We ran rev-vdW-DF2 on the band of the symmetric C-H stretch of CH2 bonded to C and three Ru (one mode per cell) at the reacting site before the step ZnEt* → Zn* + Et* (earlier: ZnEt2 dissociates at its bond to Et) on bare (0001)-oriented Ru (in-plane cell area of 1.0 nm²) (remark: such values missed their lab check in r2SCAN+rVV10) and found that its harmonic wavenumber is 2304 cm-1.
When the band of the O-H stretch of OH bonded to Si (one mode per cell) at the reacting site after the step O-H* + (O)2Hf(C5H5)(NMe2)* → (O)3Hf(C5H5)* + HNMe2 (earlier: HfCp(NMe2)3 binds at O-H and loses NMe2 as HNMe2, then the grafted group loses NMe2 as HNMe2 to another O-H) on amorphous SiO2 with 4.1 OH/nm² (in-plane cell area of 1.5 nm²) is calculated with r2SCAN+rVV10 (remark: such values missed their lab check in r2SCAN+rVV10; one small patch, and a learned potential made the glass; the product may have lower forms), the harmonic wavenumber is 3820 cm-1, the anharmonicity-corrected wavenumber (Morse model) is 3635 cm-1 and the ν̃_harm with H replaced by ²H is 2782 cm-1.